{"compound": "Li3InGa2S6", "system": "ultrathin sheet", "method": "PBEsol", "electron affinity [eV]": 4.49}